| Compound | System | Theory | CN_eff(P) | Mean bond length at P sites [Å] | CN_eff(O) | Mean bond length at O sites [Å] |
|---|---|---|---|---|---|---|
| antipolar orthorhombic (Pbca) Hf0.5Zr0.5O2 with Al on 9.38% of the cation sites and P on 9.38% of the cation sites | stress-free, one quasi-random Hf13Zr13Al3P3O64 cell | r2SCAN+rVV10 | 3.9 | 1.562 | 2.8 | 1.997 |